DFT results

Calculations on the removal of one surface atom as H2O(g) on initially bare a-HfO₂ with 7.5 HCl adsorbed per nm² (cell area 1.20 nm²) with HSE06//r²SCAN+rVV10 (remark: not checked against measurements; a rebuilt layer, which a real surface needn't reach; an upper bound; one patch of a glass that a learned potential made) yield a minimum removal energy over the sites sampled, any ligands coming from the surface of 0.39 eV.
With RPBE//r²SCAN+rVV10, we obtain for the removal of one surface atom as TiO2(g) on clean TiN(100) surface after uptake of 2.8 O atoms/nm² (cell area 0.71 nm²) (remark: not checked against measurements; a rebuilt layer, which a real surface needn't reach; an upper bound) a minimum removal energy over the sites sampled, any ligands coming from the surface of 5.17 eV.
Calculations on the removal of one surface atom as SiH(g) on 2×1 dimer-reconstructed (100) face of Si₀.₅Ge₀.₅, with one H bonded to each dimer atom, once it has adsorbed 0.8 × 10¹⁴ O cm⁻² (cell area 1.23 nm²) with r²SCAN+rVV10 (remark: not checked against measurements; a rebuilt layer, which a real surface needn't reach; an upper bound; one random arrangement of the alloy) yield a minimum removal energy over the sites sampled, any ligands coming from the surface of 5.65 eV.
Calculations on the removal of one surface atom as TiF4(g) on restructured pre-fluorinated rutile TiO₂(110) carrying terminal and bridge-bonded F, following adsorption of 0.9 HF molecules per nm² (cell area 1.15 nm²) with r²SCAN+rVV10 (remark: not checked against measurements; an upper bound; sensitive to the slab's thickness) yield a minimum removal energy over the sites sampled, any ligands coming from the surface of 2.97 eV.
With RPBE//r²SCAN+rVV10, we obtain for the removal of one surface atom as AlF3(g) on AlN(10-10), with one F on each top Al and one H on each top N, after replacing 4.3 N per nm² by 3 F each (cell area 0.93 nm²) (remark: not checked against measurements; a rebuilt layer, which a real surface needn't reach; an upper bound) a minimum removal energy over the sites sampled, any ligands coming from the surface of 1.46 eV.
Calculations on the removal of one surface atom as SiHF(g) on (2×1)-reconstructed Si(100) carrying one H on every dimer atom and 0.8 adsorbed HF/nm² (cell area 1.18 nm²) with HSE06//r²SCAN+rVV10 (remark: not checked against measurements; a rebuilt layer, which a real surface needn't reach; an upper bound) yield a minimum removal energy over the sites sampled, any ligands coming from the surface of 4.05 eV.
Calculations on the removal of one surface atom as AlF(g) on F-adsorbed Al(100) (θ = 3.1 F/nm², initially adsorbate-free surface) (cell area 1.27 nm²) with rev-vdW-DF2//r²SCAN+rVV10 (remark: not checked against measurements; a rebuilt layer, which a real surface needn't reach; an upper bound) yield a minimum removal energy over the sites sampled, any ligands coming from the surface of 2.03 eV.
With RPBE//r²SCAN+rVV10, we obtain for the removal of one surface atom as GeF2(g) on Ge(100)-p(2×2) + 6.3 HF/nm², adsorbed on the bare buckled-dimer surface (cell area 1.28 nm²) (remark: not checked against measurements; a rebuilt layer, which a real surface needn't reach; an upper bound) a minimum removal energy over the sites sampled, any ligands coming from the surface of 0.93 eV.
Calculations on the removal of one surface atom as SiF4(g) on initially bare α-quartz SiO2(0001), closed by siloxane bridges, after replacing 3.5 O per nm² by 2 F each (1.44 nm² cell) with r²SCAN+rVV10 (remark: not checked against measurements; a rebuilt layer, which a real surface needn't reach; an upper bound) yield a minimum removal energy over the sites sampled, any ligands coming from the surface of 7.43 eV.
With r²SCAN+rVV10, we obtain for the removal of one surface atom as Rh(g) on initially bare Rh(111), after adsorbing 16.1 H per nm² (0.75 nm² cell) (remark: not checked against measurements; an upper bound; r2SCAN+rVV10's magnetism here may be an artefact) a minimum removal energy over the sites sampled, any ligands coming from the surface of 7.00 eV.
Calculations on the removal of one surface atom as AlF3(g) on originally bare (0001) face of alpha-Al₂O₃ after uptake of 15.3 HF molecules per square nanometer (cell area 1.37 nm²) with RPBE//r²SCAN+rVV10 (remark: not checked against measurements; a rebuilt layer, which a real surface needn't reach; an upper bound) yield a minimum removal energy over the sites sampled, any ligands coming from the surface of 2.68 eV.
Calculations on the removal of one surface atom as SiCl4(g) on β-Si₃N₄(10-10) (bare starting surface) after loss of 1.5 N/nm² and uptake of 3 Cl per N lost (cell area 1.32 nm²) with r²SCAN+rVV10 (remark: not checked against measurements; a rebuilt layer, which a real surface needn't reach; an upper bound) yield a minimum removal energy over the sites sampled, any ligands coming from the surface of 9.51 eV.
Calculations on the removal of one surface atom as ZrF4(g) on reconstructed, F-bearing fluorinated monoclinic ZrO₂(-111) after substitution of F for O (2.3 O sites per nm², 2 F per site) (cell area 1.33 nm²) with HSE06//r²SCAN+rVV10 (remark: not checked against measurements; a rebuilt layer, which a real surface needn't reach; an upper bound) yield a minimum removal energy over the sites sampled, any ligands coming from the surface of 1.55 eV.
Calculations on the removal of one surface atom as WCl5(g) on Cl-adsorbed W(110) (θ = 14.2 Cl/nm², initially adsorbate-free surface) (cell area 0.85 nm²) with RPBE//r²SCAN+rVV10 (remark: not checked against measurements; a rebuilt layer, which a real surface needn't reach; an upper bound) yield a minimum removal energy over the sites sampled, any ligands coming from the surface of -0.52 eV.
With r²SCAN+rVV10, we obtain for the removal of one surface atom as RuO3(g) on O-adsorbed Ru(10-10) (θ = 13.1 O/nm², initially adsorbate-free surface) (cell area 0.92 nm²) (remark: not checked against measurements; an upper bound; r2SCAN+rVV10's magnetism here may be an artefact) a minimum removal energy over the sites sampled, any ligands coming from the surface of 6.27 eV.
Calculations on the removal of one surface atom as InF3(g) on restructured amorphous InGaZnO₄ bearing OH groups, of which 6.9 per nm² have been replaced with fluorine (cell area 1.16 nm²) with r²SCAN+rVV10 (remark: not checked against measurements; an upper bound; one patch of a glass that a learned potential made) yield a minimum removal energy over the sites sampled, any ligands coming from the surface of 5.17 eV.
With HSE06//r²SCAN+rVV10, we obtain for the removal of one surface atom as ZnCl2(g) on wurtzite-phase ZnO(0001), hydroxylated at 5.6 bridging OH per nm², with a subsequently adsorbed load of 7.4 HCl per nm² (cell area 1.08 nm²) (remark: not checked against measurements; a rebuilt layer, which a real surface needn't reach; an upper bound; the polar slab has an unscreened field) a minimum removal energy over the sites sampled, any ligands coming from the surface of 1.84 eV.
Calculations on the removal of one surface atom as Ag(g) on initially bare Ag(100), after adsorbing 12.0 Br per nm² (1.33 nm² cell) with RPBE//r²SCAN+rVV10 (remark: not checked against measurements; a rebuilt layer, which a real surface needn't reach; an upper bound) yield a minimum removal energy over the sites sampled, any ligands coming from the surface of 1.83 eV.
Calculations on the removal of one surface atom as Ni(g) on H-adsorbed Ni(100) (θ = 1.0 H/nm², initially adsorbate-free surface) (cell area 0.96 nm²) with RPBE//r²SCAN+rVV10 (remark: not checked against measurements; an upper bound) yield a minimum removal energy over the sites sampled, any ligands coming from the surface of 4.58 eV.
With r²SCAN+rVV10, we obtain for the removal of one surface atom as Cu(g) on Cl-adsorbed Cu(111) (θ = 1.5 Cl/nm², initially adsorbate-free surface) (cell area 0.66 nm²) (remark: not checked against measurements; an upper bound) a minimum removal energy over the sites sampled, any ligands coming from the surface of 4.85 eV.
Calculations on the removal of one surface atom as In(g) on initially bare InP(110), after adsorbing 8.2 HF per nm² (1.47 nm² cell) with rev-vdW-DF2//r²SCAN+rVV10 (remark: not checked against measurements; a rebuilt layer, which a real surface needn't reach; an upper bound) yield a minimum removal energy over the sites sampled, any ligands coming from the surface of 4.25 eV.
Calculations on the removal of one surface atom as PtH(g) on H-adsorbed Pt(111) (θ = 1.2 H/nm², initially adsorbate-free surface) (cell area 0.80 nm²) with rev-vdW-DF2//r²SCAN+rVV10 (remark: not checked against measurements; an upper bound; r2SCAN+rVV10's magnetism here may be an artefact) yield a minimum removal energy over the sites sampled, any ligands coming from the surface of 6.18 eV.
With RPBE//r²SCAN+rVV10, we obtain for the removal of one surface atom as MoF3(g) on F-adsorbed Mo(100) (θ = 20.2 F/nm², initially adsorbate-free surface) (cell area 0.79 nm²) (remark: not checked against measurements; a rebuilt layer, which a real surface needn't reach; an upper bound; r2SCAN+rVV10's magnetism here may be an artefact) a minimum removal energy over the sites sampled, any ligands coming from the surface of 2.41 eV.
With RPBE//r²SCAN+rVV10, we obtain for the removal of one surface atom as H2O(g) on MgO(100) slab with 8.5 HF per nm² adsorbed on its originally bare surface (cell area 1.41 nm²) (remark: not checked against measurements; a rebuilt layer, which a real surface needn't reach; an upper bound) a minimum removal energy over the sites sampled, any ligands coming from the surface of 0.57 eV.
Calculations on the removal of one surface atom as NiO(g) on initially bare NiAl(110), after adsorbing 4.3 O per nm² (0.92 nm² cell) with r²SCAN+rVV10 (remark: not checked against measurements; an upper bound) yield a minimum removal energy over the sites sampled, any ligands coming from the surface of 8.13 eV.
With r²SCAN+rVV10, we obtain for the removal of one surface atom as SiF4(g) on initially bare CoSi2(111), ending in a Si-Co-Si trilayer, after adsorbing 16.4 F per nm² (cell area 1.10 nm²) (remark: not checked against measurements; a rebuilt layer, which a real surface needn't reach; an upper bound; r2SCAN+rVV10's magnetism here may be an artefact) a minimum removal energy over the sites sampled, any ligands coming from the surface of 0.95 eV.